First-principles data

Calculations on chalcopyrite AgGaSe2 in I-42d (+0.8% uniaxial strain along [100]) with GGA-PBEsol yield an energy difference ΔE with respect to the unstrained lattice of 0.166 meV/atom and a longitudinal stress in uniaxial tension (+) or compression (−) of 0.286 GPa.

Calculations on orthorhombic RuB<sub>2</sub> (-2.4% [100] uniaxial strain, lateral dimensions fixed) with PET-MAD-S 1.6 (machine-learned potential) yield an energy difference ΔE with respect to the unstrained lattice of 7.713 meV/atom and a longitudinal stress in uniaxial tension (+) or compression (−) of -11.85 GPa.

With GGA-PBE, we obtain for Hg2SSe in P3m1 (-2.25% biaxial strain in the (0001) plane, other dimensions held) an energy difference ΔE with respect to the unstrained lattice of 10.96 meV/atom and a mean in-plane stress σ<sub>∥</sub> (positive = tensile) of -2.604 GPa.

With PET-OMat-S (machine-learned potential), we obtain for monoclinic FeCo<sub>4</sub> in C2/m (+3% [100] uniaxial strain, lateral dimensions fixed) an energy difference ΔE with respect to the unstrained lattice of 10.02 meV/atom and a longitudinal stress in uniaxial tension (+) or compression (−) of 9.235 GPa.